Calculated properties

| Formula | System | Functional | Remark | Result |
|---|---|---|---|---|
| isolated neutral K–Zr diatomic system | lowest state found, V(r)/(Z_1Z_2e²/4πε_0r) | scalar-relativistic r2SCAN | not checked against measurements | screening function (0.6 Å apart) 0.0440; screening function (0.7 Å apart) 0.0319; screening function (0.8 Å apart) 0.0233; screening function (0.9 Å apart) 0.0168 |
| an isolated pair of neutral Ru and Ba atoms | lowest electronic state found, the interaction energy over the bare nuclei's repulsion | scalar-relativistic r2SCAN | not checked against measurements | screening function (1.4 Å apart) 0.00147; screening function (1.5 Å apart) 0.000906; screening function (1.6 Å apart) 0.000515; screening function (1.8 Å apart) 6.85e-05; screening function (2 Å apart) -0.000108; screening function (2.2 Å apart) -0.000175 |
| an isolated pair of neutral Kr and Ru atoms | lowest electronic state found, the interaction energy over the bare nuclei's repulsion | scalar-relativistic r2SCAN | not checked against measurements; the basis may hold a barely bound electron too tightly | screening function (0.35 Å apart) 0.100 |
| isolated neutral V–Rb diatomic system | lowest state found, V(r)/(Z_1Z_2e²/4πε_0r) | scalar-relativistic r2SCAN | not checked against measurements | screening function (0.6 Å apart) 0.0408; screening function (0.7 Å apart) 0.0290; screening function (0.8 Å apart) 0.0206 |
| isolated neutral Ge–Sn diatomic system | lowest state found, V(r)/(Z_1Z_2e²/4πε_0r) | scalar-relativistic r2SCAN | not checked against measurements | screening function (0.7 Å apart) 0.0232; screening function (0.8 Å apart) 0.0163; screening function (0.9 Å apart) 0.0112; screening function (1 Å apart) 0.00757; screening function (1.1 Å apart) 0.00515; screening function (1.2 Å apart) 0.00353 |
| an isolated pair of neutral Cr and Tl atoms | lowest electronic state found, the interaction energy over the bare nuclei's repulsion | scalar-relativistic r2SCAN | not checked against measurements | screening function (0.7 Å apart) 0.0193; screening function (0.8 Å apart) 0.0130; screening function (0.9 Å apart) 0.00907 |
| an isolated pair of neutral Mn and Ru atoms | lowest electronic state found, the interaction energy over the bare nuclei's repulsion | scalar-relativistic r2SCAN | not checked against measurements | screening function (2 Å apart) -0.000207 |
| isolated neutral Kr–Lu diatomic system | lowest state found, V(r)/(Z_1Z_2e²/4πε_0r) | scalar-relativistic r2SCAN | not checked against measurements | screening function (0.8 Å apart) 0.0115; screening function (0.9 Å apart) 0.00812; screening function (1 Å apart) 0.00578; screening function (1.1 Å apart) 0.00419; screening function (1.2 Å apart) 0.00306; screening function (1.3 Å apart) 0.00226 |